| Crystal | Symmetry | System | Method | Remark | Result |
|---|---|---|---|---|---|
| Hf2VC3 | P-3m1, #164 | - | DFT (PBEsol) | - | mean atomic volume 11.1 A^3/atom |
| V4C3(11-20) | R-3m, #166 | t_film = 4.3 Å | DFT (r2SCAN) | - | average nearest-neighbour interatomic distance 1.930 Å; slab thickness between the outermost nuclei 3.015 Å; minimum distance between any two atoms 1.852 Å |
| Ag2HgSnSTe3 | Cm | - | HSE03 | - | calculated widest gap in the density of states around E_F 0.260 eV; calculated gap between the highest occupied and lowest unoccupied levels 0.260 eV |
| NbS2H | R3m, #160 | nanosheet, 2 ML | rev-vdW-DF2 | doubtful | ionization energy 6.38 eV |
| K2NiF6(110) | Fm-3m, #225 | t_film = 5.7 Å | r²SCAN+rVV10 | - | ionization energy 8.56 eV |
| Ba4CaSn3O12 | Im-3m, #229 | neutral O vacancy (V_O) (next to 2 Sn), simulation box of 40 atoms | DFT (PBEsol) | - | DOS within ~0.4 eV of E_F 0.631 states/eV per atom |
| CaAuAl(10-10) | P-62m, #189 | t_film = 6.2 Å | DFT (PBEsol) | - | electron work function 2.82 eV |
| Pt3In | C2/m | Pb substituting for In, 1 in 8 | DFT (r2SCAN) | - | substitution energy E_sub 1.51 eV |
| La2Ni3PtGe4 | P-4m2, #115 | - | hybrid DFT (HSE06) | - | DOS within ~0.4 eV of E_F 0.444 states/eV per atom |
| ordered In0.8Ga0.2As | I4/m, #87 | - | PET-MAD-S 1.6 (machine-learned potential) | - | arithmetic mean of the Voigt and Reuss shear moduli 34.09 GPa; Hill Young's modulus E_H 87.18 GPa; elastic modulus C11 126.1 GPa; elastic modulus C12 41.13 GPa; elastic modulus C13 29.05 GPa; elastic modulus C33 140.4 GPa |
| Ba2AgO6I | R-3, #148 | - | hybrid DFT (HSE06) | - | calculated widest gap in the density of states around E_F 1.940 eV; calculated gap between the highest occupied and lowest unoccupied levels 1.940 eV |
| ordered W0.125Mo0.875 | P4/mmm, #123 | neutral W vacancy (V_W), tungsten-rich, 32 atoms/cell | DFT (r2SCAN) | doubtful | ΔE_f 3.14 eV |